Simulation summary

Within r2SCAN, TiCo6Al (space group No. 123) is found to have an average Bader volume of Ti of 8.9 Å³, an average Bader volume of Co of 13.0 Å³ and an average Bader volume of Al of 5.4 Å³.
Within r2SCAN, K2SrP4O12 (space group I-4) is found to have an average Bader volume of K of 19.8 Å³, an average Bader volume of Sr of 16.4 Å³, an average Bader volume of P of 2.9 Å³ and an average Bader volume of O of 16.7 Å³.
NiAuZn (space group No. 8) was studied in r2SCAN, where its mean Bader charge on nickel atoms equals 0.03 e, its mean Bader charge on gold atoms equals -0.50 e and its mean Bader charge on zinc atoms equals 0.47 e.
Within r²SCAN+rVV10, InGe2Te3 (space group Immm) is found to have a formation energy from the elements of -0.13 eV per atom.
KBa3NbO6 (space group R-3c) was studied in r2SCAN, where its first-neighbor distance r(Nb–O) equals 2.02 Å, its first-neighbor distance r(K–O) equals 2.63 Å and its first-neighbor distance r(Ba–O) equals 2.75 Å.
Rb2Mg2BiAs (space group No. 99) was studied in r²SCAN with spin–orbit coupling, where its hole-band spin splitting equals 0.00 meV, its SOC-induced conduction-band spin splitting equals 7 meV and its spin-splitting parameter α of the conduction band equals 0.50 eV Å.
Li2PbZnO4 (space group No. 10) was studied in r²SCAN with spin–orbit coupling, where its hole-band spin splitting equals 0.00 meV, its α (VB spin splitting) equals 0.00 eV Å, its SOC-induced conduction-band spin splitting equals 0.00 meV and its spin-splitting parameter α of the conduction band equals 0.00 eV Å.
Within r2SCAN, Ba2Mg6Ga3 (space group No. 189) is found to have an ε′(633 nm) of -3.5 and an imaginary part of the dielectric constant at a wavelength of 633 nm of 14.